At the PBEsol level, InCoFe in #156 shows a volume of 14 Å³/atom.